According to r2SCAN, Sr₂ZrPt₇Ge₃ (space group I-4m2, tetragonal) has a formation enthalpy of -0.9 eV atom⁻¹.
According to r2SCAN+rVV10, Rb₂AgVSe₄ (space group Fddd, orthorhombic) has a Pugh's ratio B/G of 2.36, a vl of 2.65 km s⁻¹, a transverse sound velocity of 1.38 km s⁻¹, a Debye sound velocity vD of 1.54 km s⁻¹, a Debye temperature of 148 K and a minimum lattice thermal conductivity of 0.31 W/(m·K).
At the r2SCAN level, Ca₂AlTiO₆ (space group P2₁/c, monoclinic) shows a magnetic polarization J of 0.11 T and a spin polarization at EF of -99 %.
At the r2SCAN level, Ba₂Mg₅Ag₃ (space group Ibam, orthorhombic) shows an electric field gradient Vzz at Ba of -1.37 ×10²¹ V/m², an asymmetry parameter η of the Ba EFG tensor of 0.88, a Ba NQCC (absolute value) of 7.84 MHz and a frequency of the uppermost Ba NQR line of 4.40 MHz.